* NaSrCaF5 (sodium strontium calcium fluoride) (space group P212121): r2SCAN meta-GGA density 3.64 g cm⁻³, E_coh 5.04 eV/atom
* intermetallic CoInSn2 (space group Cmmm): r2SCAN meta-GGA density 7.92 g cm⁻³, E_coh 3.36 eV/atom, electronic DOS g(E_F) 0.385 per eV per atom
* intermetallic Ni3Cu (space group Pm-3m): r2SCAN meta-GGA density 9.30 g cm⁻³, decomposition energy (negative if stable) 54 meV/atom, E_coh 4.41 eV/atom, electronic DOS g(E_F) 0.83 per eV per atom
* Sc2Be2C2S (space group P63/mmc): r2SCAN meta-GGA density 3.37 g cm⁻³, decomposition energy (negative if stable) 30 meV/atom, E_coh 5.81 eV/atom